DFT results

rhombohedral germanium telluride, silicon-on-tellurium substitution (Si_Te) | hybrid DFT (HSE06) | nearest-neighbour Si–Ge distance, charge state -2 2.55 angstrom | off-centre displacement of the Si atom at charge -2 0.14 angstrom